Simulation summary

Task: estimate the PBEsol result for Bi2Ni2HfMg (space group I-42d, no. 122).
Answer: lattice constant a 6.168 Å, lattice constant c 12.36 Å, density 10.43 g/cm³, mean distance to the nearest neighbour 2.647 Å and shortest distance between two atoms 2.615 Å

Task: estimate the r2SCAN+D3(BJ) result for Al substituting for Ga in TlGaF6 (space group R-3) (1 in 4).
Answer: substitution energy -3.7 eV

Q: What does PET-OMat-S (machine-learned potential) give for Y4PdZn2Al (space group R-3m)?
A: The shear modulus (Hill average) is 28.79 GPa, the Young's modulus (Hill average) is 75.52 GPa, the elastic constant C11 is 110.8 GPa, the elastic constant C12 is 51.17 GPa, the elastic constant C13 is 38.20 GPa and the elastic constant C33 is 124.8 GPa.

Q: What does PBEsol give for a neutral Mo-on-Al antisite in MoNi6Al (space group P4/mmm) (32-atom cell)?
A: The density of states within about 0.4 eV of the Fermi level is 0.980 states/eV per atom.